According to optB88-vdW//rev-vdW-DF2, the reaction Rh(acac)3* + O* → Rh(CH3C(O)CHC(CH2)O)(acac)2* + OH* on Rh(111) precovered with 5.1 O per nm² (1.57 nm² cell, acac: acetylacetonate) (remark: the same calculation in rev-vdW-DF2 missed its lab check on clean surfaces' barriers) has an activation barrier from the separately adsorbed reactants of 1.30 eV.
At the optB88-vdW//r2SCAN+rVV10 level, the reaction C4H7O2* → C4H7O* + O* at a full inhibitor layer of butanoic acid (bound by nPrCOOH → C4H7O2* + ½ H2; 6.3 per nm²) on bare Ru(0001) (1.57 nm² cell) (remark: r2SCAN+rVV10 missed its lab check on layers' densities and losses; the products may lie far above their lowest places) shows a reaction energy (to the adsorbed products) of 1.03 eV.
At the r2SCAN+rVV10 level, β-Si3N4(0001) with 6.0 F and 6.0 NH per nm², after adsorbing 1.3 HF per nm² (1.50 nm² cell) (remark: a rebuilt layer, which a real surface needn't reach) shows a mean Bader charge before the modification (surface Si bonded to 1 F of the added atoms) of 3.22 e, a mean Bader charge after the modification (surface Si bonded to 1 F of the added atoms) of 3.26 e, a mean length of the intact back bonds to N before the modification (surface Si bonded to 1 F of the added atoms) of 1.737 Å and a mean length of the intact back bonds to N after the modification (surface Si bonded to 1 F of the added atoms) of 1.716 Å.
According to r2SCAN+rVV10, the reaction SiH2Cl2(g) → SiHCl2* + H* (dissociative adsorption) at the two atoms of the upper terrace's last dimer (bare Si and bare Si) on otherwise H-covered Si(001)-2×1 with rebonded SB steps (4.73 nm² cell) has a zero-point correction to the activation barrier (from the adsorbed state) of -0.02 eV, a zero-point correction to the transition-state energy (relative to the separated reactants) of -0.01 eV, a zero-point correction to the adsorption energy before reaction of 0.00 eV and a zero-point correction to the reaction energy (from the separated reactants to the product) of 0.02 eV.
At the PBEsol on r2SCAN+rVV10 geometries level, Zn in place of Li at the 180° domain wall on (11-20) in R3c LiNbO3 (the Y wall, charge +1, defect at (0.25, 0.25, 0.25) of the non-polar parent's rhombohedral cell, one defect per 82 Å² of wall) (remark: not checked against measurements) shows a barrier for the same area of wall without the defect of 0.172 eV.
At the LAK on r2SCAN geometries level, an O atom (bonded to 3 In and 1 Zn at 2.05 to 2.28 Å) in amorphous 2:1:2 indium-gallium-zinc oxide (defect-free, quenched sample 1) (remark: such values missed their lab check; a learned potential made the glass) shows a quadrupole coupling C_Q of ¹⁷O of 1.87 MHz.
At the r2SCAN+rVV10 level, the reaction O-H* + HfCpCl3 → O-HfCl3* + CpH (HfCpCl3 = trichloro(cyclopentadienyl)hafnium) on Cu2O(100) with a bridging OH density of 5.6 nm⁻², as a model of the native oxide on Cu (1.43 nm² cell) (remark: this method missed its lab check on barriers) shows a transition-state energy (relative to the separated reactants) of -0.45 eV.
According to LDA, a 3-layer stack of BN in Ab Ca Ac stacking (sites lettered from the bottom, anions in capitals) (remark: not checked against measurements) has a lattice constant (fixed at the lone layer's) of 2.489 Å, an electrostatic potential step (vacuum above minus below) of -151.3 mV and an out-of-plane 2D polarization (positive upward) of -1.340 pC/m.
At the rev-vdW-DF2 with spin-orbit coupling level, 3-layer MoS2 with AbA BcB CaC stacking (sites lettered from the bottom, anions in capitals, doped by two symmetric gates, carriers at 300 K, atoms held fixed, steps are vacuum above minus below, each extrapolated to the plane midway between the outermost atoms) (remark: the same calculation in r2SCAN+rVV10 missed its lab check) shows an electrostatic potential step with 3×10¹³ holes per cm² of -70.0 mV, an electrostatic potential step with 1×10¹³ holes per cm² of -104.9 mV, an electrostatic potential step with 0.3×10¹³ holes per cm² of -119.6 mV, an electrostatic potential step with no carriers of -126.2 mV, an electrostatic potential step with 0.3×10¹³ electrons per cm² of -112.6 mV and an electrostatic potential step with 1×10¹³ electrons per cm² of -85.3 mV.
According to PBEsol on HSE06 geometries, a N interstitial neighboring Al substituting for Ga in GaN (charge +2, spin 1/2, about C1 symmetry, nucleus: N with 1 N at 1.18 Å and 1 Al at 1.91 Å, part of the defect and with the most spin) has an isotropic ¹⁴N hyperfine coupling a of 10.1 MHz, an axial ¹⁴N hyperfine coupling b (A∥ = a + 2b) of 26.3 MHz, a quadrupole coupling eQVzz/h of ¹⁴N of 4.81 MHz and a net spin on the atom (in its Voronoi cell) of 0.484 electrons.
At the HISS level, O-site vacancy in amorphous quaternary In–Ga–Zn–O, In:Ga:Zn = 2:3:1 (174-atom sample no. 7, Fermi level at the conduction band minimum, against ½O2) (remark: a learned potential made the glass; not checked against measurements) shows a formation energy at the most stable site (charge +2) of 2.95 eV and a formation energy at the most stable site (charge 0) of 2.97 eV.
At the r2SCAN+rVV10//rev-vdW-DF2 level, cyclo[C(CH3)(SiH2)CHCHCHCH] adsorbed on Sc/Si-terminated ScSi(010) (axes c < a < b) (remark: the same calculation in rev-vdW-DF2 missed its lab check; the program warned about an electronic state) shows a formation energy (against CH4(g), SiH4(g) and H2(g)) of 5.57 eV.